When AuAl$_2$TiS$_5$ (gold aluminum titanium sulfide) (#12) is calculated with r2SCAN+rVV10, the density is 4.21 g/cm³, the energy above competing phases is 248 meV/atom, the cohesive energy is 4.47 eV/atom and the states at Fermi level is 0.11 per eV per atom.

We ran r2SCAN+rVV10 on K7Mg3Os2Ta2O12F9 (P4/nmm) and found that its calculated band gap is 0.07 eV.

When TaVI$_6$ (tantalum vanadium iodide) (#84) is calculated with r2SCAN+U+rVV10, the density is 5.56 g/cm³.

We ran r2SCAN+U on MnAlO$_5$B (#2) and found that its calculated band gap is 2.31 eV.

We ran GW (G0W0 from HSE06) on NaF$_3$ (sodium fluoride) (#166) and found that its calculated band gap is 7.62 eV.

When ZnSn2SiO5 (I4mm) is calculated with r2SCAN+rVV10, the volume is 12.8 Å³/atom.

When Rh$_2$WO$_7$ (rhodium tungsten oxide) (#4) is calculated with r2SCAN+rVV10, the energy of formation is -1.50 eV/atom.

When Ga2WN4 (P3m1) is calculated with r2SCAN, the energy of formation is -0.36 eV/atom.

When Pt$_2$Al$_3$Si (platinum aluminum silicide) (#51) is calculated with r2SCAN, the net moment is 0.00 μB/atom.

When AlHfBO5 (P21/c) is calculated with r2SCAN, the density is 6.14 g/cm³, the energy above competing phases is 182 meV/atom and the cohesive energy is 6.89 eV/atom.

We ran HSE06 on orthoferrite YbFeO3 (Pnma) and found that its calculated band gap is 3.62 eV. As measured, it has an optical gap of 2.1 eV (orthorhombic).

We ran r2SCAN on Ba$_6$Nb$_3$Mo$_4$O$_{21}$ (barium niobium molybdenum oxide) (#148) and found that its shear modulus is 106 GPa and its Young's modulus is 265 GPa.

We ran a learned potential, on a structure that the potential relaxed and DFT didn't on Al3Si2BC5 (P-6m2) and found that its volume by a learned potential, on a structure that it relaxed and DFT didn't is 10.84 Å³ per atom, its formation energy by a learned potential, on a structure that it relaxed and DFT didn't is -0.147 eV per atom and its energy above rivals by a learned potential, on a structure that it relaxed and DFT didn't is 144 meV per atom.

We ran r2SCAN on CuAlN (copper aluminum nitride) (#122) and found that its calculated band gap is 0.00 eV.

We ran r2SCAN+rVV10 on BiRuF$_7$ (bismuth ruthenium fluoride) (#14) and found that its energy of formation is -2.27 eV/atom.

We ran r2SCAN on Sr$_3$IrO$_5$ (strontium iridium oxide) (#15) and found that its largest atomic moment is 0.49 μB, its magnetisation is 0.00 T and its lead of parallel spins over the best other order is -5 meV per magnetic atom.

We ran r2SCAN on CrSi$_2$N$_4$ (#227) and found that its volume is 8.8 Å³/atom.

When Mo$_2$MnB$_2$ (molybdenum manganese boride) (#127) (double counting: fixed, bands: r2scan, kelvin: 600) is calculated with r2SCAN+DMFT at 600 K with a fixed double counting, paramagnetic, the paramagnet's gap by DMFT is 0.0 eV and the instantaneous local moment by DMFT is 2.51 μB.

We ran r2SCAN+rVV10 on Mn$_7$V$_8$LiK$_{16}$H$_{48}$ (#160) and found that its largest atomic moment is 3.80 μB, its magnetisation is 0.34 T and its size of the spin polarisation at Fermi level is 100 %.

When Au$_4$ZrO$_4$ (gold zirconium oxide) (#166) is calculated with r2SCAN, the largest atomic moment is 0.63 μB, the magnetisation is 0.00 T and the lead of parallel spins over the best other order is -25 meV per magnetic atom.

We ran diffusion Monte Carlo on cohesion (with LDA's fixed nodes, against r2SCAN) on Cs$_9$C$_2$N$_2$I$_7$ (#10) and found that its correction by diffusion Monte Carlo to the cohesive energy is 0.09 eV per atom.

When Fe$_6$Zn intermetallic (#129) is calculated with r2SCAN, the density is 7.89 g/cm³, the energy above competing phases is 18 meV/atom, the cohesive energy is 4.20 eV/atom and the states at Fermi level is 0.68 per eV per atom.

When IrZn$_2$Sb (iridium zinc antimonide) (#62) is calculated with r2SCAN+rVV10, the net moment is 0.00 μB/atom.

When Co$_7$Si (cobalt silicide) (#225) is calculated with r2SCAN, the largest atomic moment is 1.89 μB, the magnetisation is 1.55 T, the size of the spin polarisation at Fermi level is 33 % and the lead of parallel spins over the best other order is 104 meV per magnetic atom.